Q: What does HSE06 on r2SCAN geometries give for an O atom (bonded to 1 Ga and 3 Zn; 2.72 Å from the defect) at an O vacancy (charge 0; the missing O was bonded to 4 Zn; nearest metals Zn at 1.6 Å, Zn at 1.7 Å, Zn at 1.9 Å, Zn at 2.4 Å and Zn at 3.1 Å) in amorphous Ga-Zn oxide (Ga:Zn = 1:5) (remark: such values missed their lab check; a learned potential made the glass)?
A: The quadrupole coupling C_Q of ¹⁷O is -2.50 MHz.

Task: estimate the LAK on r2SCAN geometries result for an O atom (bonded to 3 In and 1 Zn; 3.02 Å from the defect) at an O vacancy holding two H (charge 0; as two H on metals; the missing O was bonded to 2 Ga and 1 Zn; nearest metals Ga at 1.6 Å, Ga at 2.1 Å, Zn at 2.1 Å, Ga at 3.2 Å and In at 3.5 Å) in amorphous InGaZnO_x (In/Ga/Zn molar ratio 10/1/1) (remark: such values missed their lab check; a learned potential made the glass; includes a lasting rearrangement of the glass).
Answer: quadrupole coupling C_Q of ¹⁷O 2.68 MHz

Task: estimate the HSE06 on r2SCAN geometries result for an O atom (bonded to 3 In and 1 Ga; 3.28 Å from the defect) at an O vacancy (charge 0; the missing O was bonded to 2 In and 1 Ga; nearest metals In at 1.7 Å, In at 1.9 Å, Ga at 2.0 Å, In at 3.6 Å and In at 3.8 Å) in amorphous indium gallium oxide with an atomic In:Ga ratio of 2:1 (remark: such values missed their lab check; a learned potential made the glass).
Answer: quadrupole coupling C_Q of ¹⁷O -4.76 MHz

Task: estimate the HSE06 on r2SCAN geometries result for an O atom (bonded to 1 In and 2 Ga; 2.66 Å from the defect) at an O vacancy (charge +2; the missing O was bonded to 2 In and 1 Ga; nearest metals In at 2.1 Å, In at 2.4 Å, Ga at 2.8 Å, Ga at 3.1 Å and Zn at 3.3 Å) in amorphous InGaZnO_x (In/Ga/Zn molar ratio 2/3/1) (remark: such values missed their lab check; a learned potential made the glass; includes a lasting rearrangement of the glass).
Answer: quadrupole coupling C_Q of ¹⁷O 5.04 MHz